First-principles data

harmonic transition-state theory on r2SCAN+rVV10//rev-vdW-DF2 run on reaction Ti(N(CH3)2)3(Cp)* → Ti(N(CH3)2)3* + (Cp)* on Si-terminated C54-TiSi2(111) precovered with 13.2 H per nm², A = 1.82 nm² (remark: the same calculation in rev-vdW-DF2 missed its lab check on clean surfaces' barriers; the surface itself rearranges; the layer rearranges into a lower form than its reference; counts from the reactant's rearranged layer; the top may be too high, as its layer is in a higher form than the reactant's; the search may have missed a lower arrangement of the layer; may include a further rebuilding of the surface; may be too fast, as any rise to the separated fragments isn't counted) finished: log10 k_f(200 °C) in s⁻¹ = -2.5, log10 k_f(300 °C) in s⁻¹ = 0.2, log10 k_f(400 °C) in s⁻¹ = 2.1
RPBE//r2SCAN+rVV10 run on α-cristobalite SiO2(101) with 4.9 single silanols per nm², reaction O-Ni(dmamp)* + H2O → O-Ni(OH)* + Hdmamp (co-reactant's ligand exchange; following O-H* + Ni(dmamp)2 → O-Ni(dmamp)* + Hdmamp; the grafted Ni is bonded to one O and one OH of the surface; dmamp = 1-dimethylamino-2-methyl-2-propoxo), 1.63 nm² cell (remark: not checked against measurements; the reference surface isn't in its lowest form; the reference surface relaxed to a lower form) finished: desorption energy of the gaseous product = 0.48 eV